First-principles data

compound, space group, system, functional, remark, result
cassiterite (stannic oxide), -, "substitutional N impurity at the O site, total magnetic moment 0 μB for q = +5 and 1 μB for q = +4", HISS, it has rearranged away from the named sites; the same atoms are lower as another defect; an unsure charge correction; such values missed their lab check, FWHM at 0 K of the luminescence from electron capture by a centre of charge +5 0.59 eV
zinc-blende SiGe, -, "defect pair of O in an interstitial position and a Si vacancy, alloy with ordered site occupancy, spin-only moment 0 μ_B at charge state 0, 1 μ_B at charge state -1", DD-r2SCAN, the same atoms are lower as another defect; such values missed their lab check, FWHM at 0 K of the luminescence from electron capture by a centre of charge 0 0.10 eV; emission linewidth at 0 K for hole capture by the -1 charge state 0.08 eV
indium(III) phosphide, -, "substitutional Nb impurity at the In site, total magnetic moment 1 μB for q = +1 and 2 μB for q = 0", HISS, such values missed their lab check, FWHM at 0 K of the luminescence from electron capture by a centre of charge +1 0.16 eV; emission linewidth at 0 K for hole capture by the 0 charge state 0.16 eV
tetragonal SrTiO3, I4/mcm, "Hg on Ti's site, net spin 1 μB at charge -1 and 0 μB at charge -2", DD-r2SCAN, one charge is never the lowest (negative U); depends on the cell's size; may include a distortion of the host itself; such values missed their lab check, FWHM at 0 K of the luminescence from electron capture by a centre of charge -1 0.50 eV